BaPbCl6 (R-3m, rhombohedral) / PBEsol (remark: doubtful: the cell is unstable against strain in DFT) / stiffness matrix element C11 17.24 GPa / stiffness matrix element C12 21.48 GPa / stiffness matrix element C13 24.79 GPa / stiffness matrix element C33 75.56 GPa / stiffness matrix element C44 12.80 GPa
Ba2ZrTiO6 (P4/mmm, tetragonal) / PBEsol (remark: doubtful) / electron band mass 0.67 mₑ
NaMoO2 (R-3m), -1.2% biaxial strain in the (0001) plane / r²SCAN / computed E_gap 0.00 eV
SnMgO2, sheet, on the lattice of SnCdO2 / HSE06@PBE / computed smallest valence-to-conduction band gap at the same k-point 4.006 eV
MoAg (P4/nmm, tetragonal) / LDA / mean atomic volume 15.8 Å^3/atom
WNb (Pm-3m, cubic), at 16 GPa / PBE (remark: without LO-TO splitting) / highest-frequency Γ mode without LO–TO splitting 252 cm^-1
PtS (P4_2/mmc, tetragonal), (100) in-plane biaxial strain of -3% / GFN1-xTB (tight binding) (remark: without LO-TO splitting) / highest-frequency Γ mode without LO–TO splitting 396 cm^-1
InAlS3 (Cm, monoclinic), -1% [010] uniaxial strain / revPBE+D3(BJ) / hole effective mass (harmonic mean over directions) 0.686 mₑ / strain energy per atom 0.691 meV/atom / tension-positive uniaxial stress -1.124 GPa
InTe, 2D sheet / r²SCAN+rVV10 / computed smallest valence-to-conduction band gap at the same k-point 2.036 eV
layered hexagonal AlN, (10-10) in-plane biaxial strain of +1.5% / r²SCAN / static dielectric constant κ 45.4 [experiment: unstrained AlN (P63mc): static permittivity = 8.8 (298 K)]
Ba2TiSnO6 (P4/mmm, tetragonal), at 8 GPa / PBEsol (remark: doubtful) / hole effective mass (harmonic mean over directions) 1.062 mₑ
In4Ga2As3Sb3 (P3m1, trigonal) / PET-MAD-S 1.6 (machine-learned potential) / bulk modulus B 49 GPa
cotunnite-type CaH2 (Pnma), -2.4% biaxial strain in the (010) plane / PBE (remark: without LO-TO splitting) / highest-frequency Γ mode without LO–TO splitting 1151 cm^-1
Heusler CrFe2Al / PBEsol / mean atomic volume 11.0 Å^3/atom
Sc3C2Cl (P-3m1, trigonal) / r²SCAN / computed E_gap 0.81 eV
NiSi2 (Fm-3m) / LDA (remark: without LO-TO splitting) / highest-frequency Γ mode without LO–TO splitting 335 cm^-1